Relaxed structures from a DFT study of the gas-phase insertion Ti(CH3)2Cp2 + SiF2 → Ti(SiF2CH3)(CH3)Cp2

They can include metastable forms and fragments. Learned potentials proposed many of the starting structures.

A free molecule (12 C, 2 F, 16 H, 1 Si and 1 Ti atoms, singlet), relaxed in ωB97X-D3(BJ):
32
pbc="F F F"
Ti 0.102 -0.496 0.234
C 1.844 0.322 -0.662
H 2.234 -0.725 -0.536
H 1.898 0.543 -1.735
H 2.534 0.983 -0.124
C -0.083 2.666 -1.879
H -0.766 2.205 -2.608
H -0.355 3.73 -1.794
H 0.94 2.609 -2.277
Si -0.201 1.91 -0.171
F -1.659 2.439 0.352
F 0.81 2.835 0.706
C 0.065 -1.747 2.225
H -0.179 -2.808 2.226
C 1.364 -1.193 2.123
H 2.289 -1.757 1.992
C 1.25 0.213 2.167
H 2.063 0.931 2.099
C -0.129 0.547 2.297
H -0.535 1.542 2.465
C -0.855 -0.674 2.339
H -1.934 -0.765 2.453
C -1.62 -0.254 -1.31
H -2.187 0.657 -1.488
C -1.982 -1.289 -0.405
H -2.821 -1.259 0.288
C -1.076 -2.368 -0.573
H -1.089 -3.31 -0.028
C -0.157 -2.007 -1.587
H 0.685 -2.61 -1.929
C -0.488 -0.714 -2.043
H 0.036 -0.155 -2.815
